DFT results

r2SCAN+rVV10 run on film of TaSi2(10-10) on ZrSe3(001) (remark: this method failed a lab check: work of separation) finished: ideal work of separation = 1.68 J m⁻²
r2SCAN with HSE06 band edges run on Ta2Ni on BAs(001) (remark: this method failed its lab check) finished: Schottky barrier to the conduction band = 1.22 eV, Schottky barrier to the valence band = 0.54 eV
r2SCAN+rVV10 with HSE06 band edges run on film of BeSiN2(010) on KLaTe2(10-14) finished: Ev(film) - Ev(substrate) = -1.60 eV, Ec(film) - Ec(substrate) = 2.94 eV
r2SCAN with hybrid band edges run on B0.9Si0.1O1.55/Ge7Sn (remark: a learned potential made the glass; this method failed its lab check) finished: conduction band offset (CBO, the insulator relative to the semiconductor) = 4.95 eV, valence band offset (VBO, hole barrier) = 5.682 eV
r2SCAN+rVV10 run on Fd-3m C(100) on P41212 SiO2(001) finished: shortest film–substrate distance = 1.40 Å, interface dipole = -1.18 eV
r2SCAN with HSE06 band edges run on ZrCu5 in contact with Ge(111) (remark: this method failed its lab check) finished: Schottky barrier to the conduction band = 0.30 eV, Schottky barrier to the valence band = 0.35 eV
r2SCAN with HSE06 band edges run on ScSe in contact with Si(110) (remark: this method failed its lab check) finished: Schottky barrier to the conduction band = 0.68 eV, Schottky barrier to the valence band = 0.44 eV
r2SCAN+rVV10 run on bilayer NiGa2S4 (remark: this method failed a lab check: work of separation) finished: W_sep = 0.264 J m⁻²